Compound & Symmetry & Case & Method & Lattice thermal conductivity within one 100 nm grain (a) [W/(m K)] & Lattice thermal conductivity within one 100 nm grain (b) [W/(m K)] & Lattice thermal conductivity within one 100 nm grain (c) [W/(m K)] \\
\hline
Bi6TeO12 & #148 & for T = 300 K & r2SCAN+rVV10 & 1.5 & 1.5 & 2.7 \\
NdAsO4 & I41/a & at 300 K & r2SCAN meta-GGA & 6.1 & 6.1 & 4.5 \\
Nd2Ta2O7Cl2 & #12 & for T = 300 K & r2SCAN meta-GGA & 2.9 & 8.2 & 2.9 \\
CaYO(BO3) & #62 & for T = 600 K & r2SCAN meta-GGA & 1.7 & 3.1 & 1.9 \\
MoSiP3O11 & R-3c & at 600 K & r2SCAN+U & 1.8 & 1.8 & 2.1 \\
BaLaAgTe3 & #63 & for T = 300 K & r2SCAN+rVV10 & 1.4 & 0.47 & 0.78 \\
AgMg2InS4 & #8 & for T = 300 K & r2SCAN meta-GGA & 1.0 & 2.3 & 1.5 \\
MgZnNiTi3O9 & #143 & for T = 600 K & r2SCAN+U & 2.9 & 2.9 & 2.6 \\
ZnMoN2 & #186 & for T = 600 K & r2SCAN meta-GGA & 9.6 & 9.6 & 4.8 \\
AgPdCrO4 & #74 & for T = 300 K & r2SCAN+U & 4.9 & 5.5 & 4.0 \\
MgGaAlTe4 & #82 & for T = 300 K & r2SCAN+rVV10 & 2.4 & 2.4 & 3.2 \\
beta-K2Hg3Ge2S8 & - & for T = 300 K & r2SCAN+rVV10 & 0.73 & 0.48 & 0.71 \\